Computed values

* K2ZnO2 (Ibam): a calculation of effective masses (r2SCAN on HSE06's structure, without spin-orbit coupling) averaged hole mass from the r2SCAN meta-GGA 5.38 m0, electron DOS mass 0.39 m0, minimum directional electron effective mass 0.35 m0, maximum directional electron effective mass 0.45 m0, splitting between the lowest and next conduction bands at the conduction band minimum 3.50 eV, DOS effective mass md* for holes 7.82 m0
* GeSiO3 (R-3): r2SCAN meta-GGA averaged hole mass from the r2SCAN meta-GGA 0.61 m0, electron DOS mass 3.85 m0, minimum directional electron effective mass 0.88 m0, maximum directional electron effective mass 2.35 m0, splitting between the lowest and next conduction bands at the conduction band minimum 1.24 eV, DOS effective mass md* for holes 0.59 m0
* WCdBa2O6 (C2/m): a calculation of effective masses (r2SCAN on HSE06's structure, without spin-orbit coupling) averaged hole mass from the r2SCAN meta-GGA 1.00 m0, electron DOS mass 3.13 m0, minimum directional electron effective mass 1.86 m0, maximum directional electron effective mass 2.20 m0, splitting between the lowest and next conduction bands at the conduction band minimum 0.53 eV, DOS effective mass md* for holes 6.92 m0
* PbRb2O3 (Cmc2_1): a calculation of effective masses (r2SCAN on HSE06's structure, without spin-orbit coupling) averaged hole mass from the r2SCAN meta-GGA 5.26 m0, electron DOS mass 0.49 m0, minimum directional electron effective mass 0.37 m0, maximum directional electron effective mass 0.60 m0, splitting between the lowest and next conduction bands at the conduction band minimum 2.17 eV, DOS effective mass md* for holes 13.51 m0
* NaTaO2 (P63/mmc): a calculation of effective masses (r2SCAN on HSE06's structure, without spin-orbit coupling) averaged hole mass from the r2SCAN meta-GGA 0.70 m0, electron DOS mass 4.05 m0, minimum directional electron effective mass 0.76 m0, maximum directional electron effective mass 1.94 m0, splitting between the lowest and next conduction bands at the conduction band minimum 0.55 eV, DOS effective mass md* for holes 0.70 m0
* RbTlH2S2 (I4/m): a calculation of effective masses (r2SCAN on HSE06's structure, without spin-orbit coupling) averaged hole mass from the r2SCAN meta-GGA 1.37 m0, electron DOS mass 0.38 m0, minimum directional electron effective mass 0.33 m0, maximum directional electron effective mass 0.42 m0, splitting between the lowest and next conduction bands at the conduction band minimum 0.90 eV, DOS effective mass md* for holes 1.72 m0
* RhPS (Pca21): a calculation of effective masses (r2SCAN on HSE06's structure, without spin-orbit coupling) averaged hole mass from the r2SCAN meta-GGA 0.62 m0, electron DOS mass 1.83 m0, minimum directional electron effective mass 0.51 m0, maximum directional electron effective mass 1.25 m0, splitting between the lowest and next conduction bands at the conduction band minimum 0.40 eV, DOS effective mass md* for holes 2.56 m0
* AuLi3Te2 (Ibam): a calculation of effective masses (r2SCAN on HSE06's structure, without spin-orbit coupling) averaged hole mass from the r2SCAN meta-GGA 0.91 m0, electron DOS mass 0.47 m0, minimum directional electron effective mass 0.37 m0, maximum directional electron effective mass 0.53 m0, splitting between the lowest and next conduction bands at the conduction band minimum 0.75 eV, DOS effective mass md* for holes 2.36 m0
* AgLuSe2 (R-3m): a calculation of effective masses (r2SCAN on HSE06's structure, without spin-orbit coupling) averaged hole mass from the r2SCAN meta-GGA 0.40 m0, electron DOS mass 1.88 m0, minimum directional electron effective mass 0.79 m0, maximum directional electron effective mass 0.99 m0, splitting between the lowest and next conduction bands at the conduction band minimum 0.44 eV, DOS effective mass md* for holes 0.88 m0
* delafossite GaCuO2: a calculation of effective masses (r2SCAN on HSE06's structure, without spin-orbit coupling) averaged hole mass from the r2SCAN meta-GGA 2.10 m0, electron DOS mass 0.50 m0, minimum directional electron effective mass 0.41 m0, maximum directional electron effective mass 0.56 m0, splitting between the lowest and next conduction bands at the conduction band minimum 4.18 eV, DOS effective mass md* for holes 14.44 m0
* fergusonite NbYO4 (C2/c): a calculation of effective masses (r2SCAN on HSE06's structure, without spin-orbit coupling) averaged hole mass from the r2SCAN meta-GGA 2.19 m0, electron DOS mass 3.64 m0, minimum directional electron effective mass 1.09 m0, maximum directional electron effective mass 3.31 m0, splitting between the lowest and next conduction bands at the conduction band minimum 0.28 eV, DOS effective mass md* for holes 2.52 m0
* NaCsO (P4/nmm): a calculation of effective masses (r2SCAN on HSE06's structure, without spin-orbit coupling) averaged hole mass from the r2SCAN meta-GGA 4.71 m0, electron DOS mass 0.42 m0, minimum directional electron effective mass 0.41 m0, maximum directional electron effective mass 0.45 m0, splitting between the lowest and next conduction bands at the conduction band minimum 1.62 eV, DOS effective mass md* for holes 16.57 m0